Calculated properties

PBEsol run on Mg2PdBi in P4/mmm, neutral Pd-on-Bi antisite, 32-atom cell, from the pure elements (remark: doubtful) finished: formation energy = -0.88 eV
r2SCAN+D3(BJ)-ATM run on MgLaNO in Pca21, orthorhombic, (100) facet, 5.7 Å thick film finished: surface energy = 0.90 J/m²
HSE06 run on In5P3S3 in Pm, monoclinic, Zn replacing In (Zn_In) (next to 1 P and 3 S), substitution level 1/15 (remark: doubtful) finished: calculated widest gap near the Fermi level = 1.079 eV
MACE-MPA-0 (machine-learned potential) run on SnSi7GeC in Cm, monoclinic finished: formation energy = 0.20 eV per atom